Simulation summary

compound	space group	theory	volume [Å3/atom]
In₃PSb₂	I-4m2	WC	31